Calculated properties

Task: estimate the r²SCAN result for PON (space group Cc).
Answer: C11 104 GPa, C12 2.8 GPa, C13 45.5 GPa, C22 111 GPa, C23 47.2 GPa and C33 152 GPa

Q: What does r²SCAN give for Zr₂CrPd (space group P4/mmm, tetragonal)?
A: The formation energy from the elements is -0.25 eV per atom.

Task: estimate the HSE result for YSc₃As₄ (space group Cmmm, orthorhombic).
Answer: calculated band gap 0.00 eV

Task: estimate the r²SCAN result for ScAsSe (space group Pnma, orthorhombic).
Answer: mean atoms-in-molecules (AIM) charge on Sc 1.71 e, mean atoms-in-molecules (AIM) charge on As -0.57 e and mean atoms-in-molecules (AIM) charge on Se -1.14 e

Q: What does r2SCAN+rVV10 shifted to the HSE06 gap give for SnGe₄Te₄Se (space group R3m, rhombohedral)?
A: The long-wavelength limit of the optical refractive index n∞ is 5.64, the electronic dielectric constant is 31.8, the refractive index at 589 nm is 5.79, the static electronic birefringence is 0.435, the birefringence at a wavelength of 589 nm is 0.610 and the photon energy at which the direct absorption coefficient reaches 1 μm⁻¹ is 0.89 eV.

Task: estimate the r²SCAN result for ScRu₂B₃ (space group Cmcm, orthorhombic).
Answer: mean Sc Bader volume 9.5 Å³, mean Ru Bader volume 14.9 Å³ and mean B Bader volume 8.0 Å³

Q: What does r²SCAN give for In₆AsO₁₂ (space group R3̄, rhombohedral)?
A: The DOS at EF is 0.47 per eV per atom.

Q: What does r²SCAN give for delafossite CuAlO2 (space group R-3m)?
A: The r2SCAN band gap without spin-orbit coupling is 2.24 eV.

Task: estimate the r²SCAN result for TiNb2Zn (space group P4mm).
Answer: imaginary part of the dielectric constant due to interband transitions at 0.5 eV 108, imaginary part of the dielectric constant due to interband transitions at 0.75 eV 54, imaginary part of the dielectric constant due to interband transitions at 1 eV 42, imaginary part of the dielectric constant due to interband transitions at 1.25 eV 34, imaginary part of the dielectric constant due to interband transitions at 1.5 eV 31 and imaginary part of the dielectric constant due to interband transitions at 2 eV 24

Q: What does r2SCAN shifted to the HSE06 gap give for Sr₂PtAmO₆ (space group P2₁/c, monoclinic)?
A: The long-wavelength limit of the optical refractive index n∞ is 2.46, the electronic dielectric constant is 6.05, the refractive index at 589 nm is 3.26, the static electronic birefringence is 0.037, the birefringence at a wavelength of 589 nm is 0.546 and the photon energy at which the direct absorption coefficient reaches 1 μm⁻¹ is 2.04 eV.

Q: What does r2SCAN+rVV10 give for K₄NaCe₃S₈ (space group R3̄m, rhombohedral)?
A: The net spin moment is 0.00 Bohr magnetons per atom.

Q: What does r²SCAN give for CuNbTe2 (space group P21/m)?
A: The mean Cu Bader volume is 14.4 Å³, the mean Nb Bader volume is 16.3 Å³ and the mean Te Bader volume is 30.0 Å³.

Q: What does r2SCAN+U give for CsRbMnF5 (space group Pmmm)?
A: The hole mass along the a-axis is 1.0 mₑ.

Task: estimate the r²SCAN result for Y3RuZn8 (space group R3m).
Answer: Y 4d partial density of states at the Fermi level per eV per Y atom 0.73, Ru 4d partial density of states at the Fermi level per eV per Ru atom 0.69 and Zn 3d partial density of states at the Fermi level per eV per Zn atom 0.010

Q: What does r²SCAN give for YMg₂Ni₉ (space group R3̄m, rhombohedral)?
A: The saturation magnetic polarisation Js is 0.24 T and the spin polarization ratio at the Fermi level is -49 %.

Q: What does r²SCAN give for Rh₃Ir₃Pt (space group R3̄, rhombohedral)?
A: The ρ × λ (worst axis) is 6.17 ×10⁻¹⁶ Ω m².

Q: What does r²SCAN give for Ta₂Ru₅As (space group Pbam, orthorhombic)?
A: The volume is 14.5 Å³/atom.

Task: estimate the r²SCAN result for ScRh6Ge4 (space group P-6m2).
Answer: Vzz(Sc) -1.75 ×10²¹ V/m², electric field gradient asymmetry η at the scandium nucleus 0.00, Sc quadrupolar coupling magnitude 9.34 MHz and highest Sc NQR frequency 2.00 MHz

Q: What does r²SCAN give for K₃TlF₄ (space group Amm2, orthorhombic)?
A: The density is 4.21 g/cm3.

Task: estimate the r²SCAN result for Ca₃Ni₄In₂ (space group C2/m, monoclinic).
Answer: C46 3.6 GPa

Q: What does r²SCAN give for MgNb₃Fe₈ (space group R3m, rhombohedral)?
A: The magnetic moment on the magnesium atom is -0.13 μ_B.

Q: What does r2SCAN+rVV10 give for Cu₂PtBr₆ (space group R3̄, rhombohedral)?
A: The E_hull is 8 meV atom⁻¹, the cohesive energy is 2.96 eV per atom, the density is 5.98 g/cm3 and the ΔEf with SOC is -0.367 eV per atom.

Task: estimate the r²SCAN result for CaMg2In (space group F-43m).
Answer: reflectance trough wavelength 610 nm and dip reflectivity R_dip 66 %

Q: What does r2SCAN+U give for Ba₂La₃Cr₃Ti₂O₁₅ (space group Cmmm, orthorhombic)?
A: The electron effective mass along the c axis is 0.93 mₑ and the electron effective mass along the a axis is 15 mₑ.

Task: estimate the r²SCAN result for Ti₈InSb₂ (space group C2/m, monoclinic).
Answer: C11 137 GPa, C12 98.4 GPa, C13 57.5 GPa, C22 134 GPa, C23 86.9 GPa and C33 177 GPa

Task: estimate the r2SCAN shifted to the HSE06 gap result for LiB₆O₉F (space group Pna2₁, orthorhombic).
Answer: RI at 589 nm (along a) 1.50, refractive index n along [010] at λ = 589 nm 1.55 and index of refraction along c at a wavelength of 589 nm 1.53

Q: What does r²SCAN give for Ba₂AgInO₄ (space group P4/mmm, tetragonal)?
A: The Ag 4d orbital occupancy per atom is 9.6, the centroid of the occupied Ag 4d PDOS (E_VBM = 0) is -3.61 eV, the Ba 5p orbital occupancy per atom is 5.9, the centroid of the occupied Ba 5p PDOS (E_VBM = 0) is -11.56 eV, the In 5s orbital occupancy per atom is 0.5 and the centroid of the occupied In 5s PDOS (E_VBM = 0) is -5.58 eV.

Q: What does r2SCAN+rVV10 shifted to the HSE06 gap give for C9H13Cl2N3O4PtS (space group P-1)?
A: The long-wavelength limit of the optical refractive index n∞ is 1.83, the electronic dielectric constant is 3.35, the refractive index at 589 nm is 1.91, the static electronic birefringence is 0.266, the birefringence at a wavelength of 589 nm is 0.353 and the photon energy at which the direct absorption coefficient reaches 1 μm⁻¹ is 2.65 eV.

Task: estimate the r²SCAN result for Gd₂CoSi₂ (space group C2/m, monoclinic) (remark: metallic, and in good metals electrons carry most of the heat).
Answer: Pugh's ductility index (B/G) 1.44, longitudinal speed of sound 4.78 km s⁻¹, S-wave velocity VS 2.87 km s⁻¹, Debye sound velocity vD 3.18 km s⁻¹, θD 353 K and minimal lattice thermal conductivity (k_min) 0.81 W/(m·K)

Q: What does r²SCAN give for GdTl₃ (space group Pm3̄m, cubic) (remark: metallic, and in good metals electrons carry most of the heat)?
A: The electronic contribution to the thermal conductivity (WF law, PBEsol, 300 K) is 39 W/(m·K), the Pugh's ductility index (B/G) is 2.80, the longitudinal speed of sound is 2.57 km s⁻¹, the S-wave velocity VS is 1.26 km s⁻¹, the Debye sound velocity vD is 1.42 km s⁻¹, the θD is 141 K and the minimal lattice thermal conductivity (k_min) is 0.32 W/(m·K).

Task: estimate the HSE result for Ag2GeSe2S (space group Cmc21).
Answer: calculated band gap 1.07 eV

Task: estimate the r2SCAN with spin–orbit coupling result for CsHgGeSe₃ (space group C2/m, monoclinic).
Answer: valence-band spin splitting 0.00 meV, valence-band spin-splitting constant 0.00 eV Å, conduction-electron spin splitting 0.00 meV and CB spin-splitting coefficient α 0.00 eV Å